| formula | symmetry | case | method | remark | result |
|---|---|---|---|---|---|
| YGa5AlN7 | R3m, rhombohedral | on the lattice of YSc5AlN7 | r2SCAN meta-GGA | - | hole mass (harmonic mean over directions) 1.718 m_e |
| CBr3F3Ge | C2/m, monoclinic | on the lattice of CCl3F3Ge | SOGGA11 | - | mean electron mass 1.91 m_e |
| C2I4O2Pt2 | C2/c, monoclinic | - | r2SCAN+D3(BJ) | - | volume 28.9 Å³/atom |
| Fe5Co2Ni | P4/mmm, tetragonal | - | r2SCAN meta-GGA | doubtful: it includes the strain energy of another functional's geometry | energy of formation -0.12 eV/atom |